TiN(100) (clean surface), reaction [C4H9S]* + TiBr4 → Br* + [C4H9S]TiBr3 at a full inhibitor layer of butanethiol (bound by BuSH → C4H9S* + ½ H2; 5.6 per nm²), 1.78 nm² cell, gas at 10 Pa; transition-state theory on r2SCAN+rVV10 (remark: not checked against measurements; a higher saddle may lie on the way; from a constrained structure, not a true saddle; the reference layer relaxed to a lower form; the top may be a constrained point on the way into the layer; with estimated vibrations); Arrhenius parameter E<sub>a</sub> for the rate constant from the adsorbed state at 400 °C: 2.72 eV; base-10 logarithm of the Arrhenius A factor for reaction from the adsorbed precursor state in s⁻¹ at 400 °C: 12.0; decadic logarithm of the rate coefficient in s⁻¹ for reaction out of the adsorbed state at 400 °C: -8.3; log10 of the probability of reaction per gas-surface collision at 400 °C: -23.1